Calculated properties

Task: estimate the ωB97M-V/SMD//B3LYP-D4 result for H3O⁺-assisted cleavage of the Si–O bond by HF in water for the Si(OH)2F-OSiH3 cluster model of SiO2 (3 further explicit waters, etchant at 1 mol/L, its parts already together, associative path) (remark: this method missed its lab check).
Answer: electronic energy of the product complex relative to the separated reactants -53.7 kJ/mol

Q: What does ωB97M-V/SMD//B3LYP-D4 give for OH⁻ attack on Ge(OH)3-Cl in water leading to Ge–Cl cleavage (3 further explicit waters, etchant at 1 mol/L, associative path) (remark: this method missed its lab check)?
A: The electronic energy of the product complex relative to the separated reactants is -156.4 kJ/mol.

Q: What does ωB97M-V/SMD//B3LYP-D4 give for the aqueous YCl2(H2O)-OY(OH)2(H2O) + HCl reaction (Y–O cleavage, Y2O3 cluster model) (3 further explicit waters, etchant at 1 mol/L, its parts already together, a path on which the metal first binds the new group) (remark: this method missed its lab check; includes the metal's uptake of water; the metal may hold too few waters; forms with a further bridge, which can be much lower, were left out)?
A: The electronic energy of the product complex relative to the separated reactants is -170.4 kJ/mol.

Q: What does ωB97M-V/SMD//B3LYP-D4 give for aqueous-phase H3PO4 attack cleaving the B–O linkage of a B(OH)2-OSi(OH)3 cluster representing borosilicate glass (2 further explicit waters, etchant at 1 mol/L, associative path) (remark: this method missed its lab check)?
A: The electronic energy of the product complex relative to the separated reactants is -35.2 kJ/mol.

Task: estimate the ωB97M-V/SMD//B3LYP-D4 result for Si–F hydrolysis of Si(OH)3-F (aqueous, H3PO4-assisted) (3 further explicit waters, etchant at 1 mol/L, associative path) (remark: this method missed its lab check).
Answer: electronic energy of the product complex relative to the separated reactants -18.0 kJ/mol

Q: What does ωB97M-V/SMD//B3LYP-D4 give for the aqueous cleavage of the Si-O bond of SiH(OH)2-OSiH3 (a cluster model of hydrogen silsesquioxane) by water (helped by H3PO4) (3 further explicit waters, etchant at 1 mol/L, associative path) (remark: this method missed its lab check)?
A: The electronic energy of the product complex relative to the separated reactants is -29.3 kJ/mol.

Q: What does ωB97M-V/SMD//B3LYP-D4 give for the aqueous Ti(OH)3-OTi(OH)3 + HCl reaction (Ti–O cleavage, TiO2 cluster model) (3 further explicit waters, etchant at 1 mol/L, its parts already together, a path on which the metal first binds the new group) (remark: this method missed its lab check; includes the metal's uptake of water; the metal may hold too few waters; forms with a further bridge, which can be much lower, were left out)?
A: The electronic energy of the product complex relative to the separated reactants is -48.3 kJ/mol.

Q: What does ωB97M-V/SMD//B3LYP-D4 give for the aqueous cleavage of the Ga-As bond of GaCl2(H2O)-AsH2 (a cluster model of GaAs) by HF (3 further explicit waters, etchant at 1 mol/L, a path on which the metal first binds the new group) (remark: this method missed its lab check; includes the metal's uptake of water; the metal may hold too few waters)?
A: The electronic energy of the product complex relative to the separated reactants is -49.7 kJ/mol.

Q: What does ωB97M-V/SMD//B3LYP-D4 give for the aqueous GeCl2(OH)-OGeH3 + HCl reaction (Ge–O cleavage, GeO2 cluster model) (3 further explicit waters, etchant at 1 mol/L, its parts already together, associative path) (remark: this method missed its lab check)?
A: The electronic energy of the product complex relative to the separated reactants is -22.2 kJ/mol.

Task: estimate the ωB97M-V/SMD//B3LYP-D4 result for the aqueous GeH(OH)2-SiH3 + HF reaction (Ge–Si cleavage, SiGe cluster model) (3 further explicit waters, etchant at 1 mol/L, associative path) (remark: this method missed its lab check).
Answer: electronic energy of the product complex relative to the separated reactants -66.7 kJ/mol

Task: estimate the ωB97M-V/SMD//B3LYP-D4 result for the cleavage of the Si–Si bond in the Si cluster model Si(OH)3-SiH3 by aqueous OH⁻ (3 further explicit waters, etchant at 1 mol/L, associative path) (remark: this method missed its lab check).
Answer: electronic energy of the product complex relative to the separated reactants -185.8 kJ/mol

Task: estimate the ωB97M-V/SMD//B3LYP-D4 result for the cleavage of the Si-N bond in Si(NH2)3-N(SiH3)2 (Si3N4 cluster model) by aqueous HF in the presence of HCl (3 further explicit waters, etchant at 1 mol/L, its parts already together, associative path) (remark: this method missed its lab check).
Answer: electronic energy of the product complex relative to the separated reactants -280.6 kJ/mol

Task: estimate the ωB97M-V/SMD//B3LYP-D4 result for the aqueous Si(OH)F2-OSiH3 + H2SO4 reaction (Si–O cleavage, SiO2 cluster model) (3 further explicit waters, etchant at 1 mol/L, its parts already together, associative path) (remark: this method missed its lab check).
Answer: electronic energy of the product complex relative to the separated reactants -16.4 kJ/mol

Q: What does ωB97M-V/SMD//B3LYP-D4 give for the aqueous cleavage of the Ge-O bond of GeCl(OH)2-OGeH3 (a cluster model of GeO2) by HF2⁻ (3 further explicit waters, etchant at 1 mol/L, associative path) (remark: this method missed its lab check)?
A: The electronic energy of the product complex relative to the separated reactants is -91.6 kJ/mol.

Task: estimate the ωB97M-V/SMD//B3LYP-D4 result for the aqueous cleavage of the Si-O bond of Si(CH=CH2)(OH)2-OSiH3 (a cluster model of a low-k film or a silane's monolayer) by HF (3 further explicit waters, etchant at 1 mol/L, associative path) (remark: this method missed its lab check).
Answer: electronic energy of the product complex relative to the separated reactants -50.7 kJ/mol

Task: estimate the ωB97M-V/SMD//B3LYP-D4 result for the aqueous cleavage of the Si-O bond of Si(OH)-O at a corner of the prism Si6O9, on the edge between its two triangles, whose other corners bear H (a cluster model of SiO2) by acid hydrolysis with H3O⁺ (3 further explicit waters, etchant at 1 mol/L, associative path) (remark: this method missed its lab check; probably too high, as the hydronium must stay beside the bond).
Answer: electronic energy of the product complex relative to the separated reactants -27.4 kJ/mol